First-principles data

With r2SCAN meta-GGA, we obtain for BaInSn2 (space group Pnma) a mean atomic volume of 33.4 Å^3/atom.

Calculations on CoTi4Te8 (space group C2/m) with r2SCAN+rVV10 yield a Co-projected spin moment magnitude from a calculation with spin-orbit coupling of 1.74 μB and a total spin magnetization with SOC of 1.88 μB per formula unit.

Calculations on Sr2Zn5Ga3 (space group P-4m2) with r2SCAN meta-GGA yield a formation energy of -0.35 eV/atom.

Calculations on Ti3Pd2Al3 (space group Pmmm) with r2SCAN meta-GGA yield a N(EF) of 0.54 per eV per atom.

With r2SCAN meta-GGA, we obtain for Ca2Zn2In (space group Immm) a mean atomic volume of 24.2 Å^3/atom.

With r2SCAN meta-GGA, we obtain for Sr2PtRuO6 (space group C2/m) a Ru-projected spin moment magnitude from a calculation with spin-orbit coupling of 1.24 μB.

With r2SCAN meta-GGA, we obtain for Pt2Al3 (space group P-3m1) (remark: metallic, and in good metals electrons carry most of the heat) an electronic thermal conductivity from the Wiedemann–Franz law at 300 K of 120 W m-1 K-1, a Pugh's ductility index (B/G) of 1.99, a longitudinal wave velocity of 5.37 km s⁻¹, a transverse elastic wave velocity vt of 2.95 km s⁻¹, an average sound velocity of 3.28 km s⁻¹, a characteristic Debye temperature Θ of 389 K and a κ_min of 0.99 W m-1 K-1.

With r2SCAN+rVV10, we obtain for C4H8CuO6 (space group P-1) a hole eff. mass (b direction) of 12 mₑ.

With r2SCAN meta-GGA, we obtain for Hf9Ni11 (space group I4/m) (remark: elastically unstable) an elastic stiffness C11 of 216 GPa, an elastic stiffness C12 of 147 GPa, an elastic stiffness C13 of 125 GPa, an elastic stiffness C33 of 241 GPa, an elastic stiffness C44 of 30.0 GPa and an elastic stiffness C66 of 16.6 GPa.

With r2SCAN meta-GGA, we obtain for YWO4Br (space group P-1) an Y 4d electron count per atom (filled states) of 1.1, a centre of gravity of the occupied Y 4d states with respect to the top of the valence band of -3.81 eV, a W 5d electron count per atom (filled states) of 3.1, a centre of gravity of the occupied W 5d states with respect to the top of the valence band of -5.20 eV, an O 2p electron count per atom (filled states) of 4.8 and a centre of gravity of the occupied O 2p states with respect to the top of the valence band of -3.69 eV.

With r2SCAN meta-GGA, we obtain for Na4Si2S5 (space group P-1) a distance between the nearest silicon and sulfur atoms of 2.10 angstrom and a distance between the nearest sodium and sulfur atoms of 2.79 angstrom.

With r2SCAN meta-GGA, we obtain for Rb2AgGdF6 (space group Fm-3m) a distance between the nearest gadolinium and fluorine atoms of 2.20 angstrom, a distance between the nearest silver and fluorine atoms of 2.40 angstrom and a distance between the nearest rubidium and fluorine atoms of 3.25 angstrom.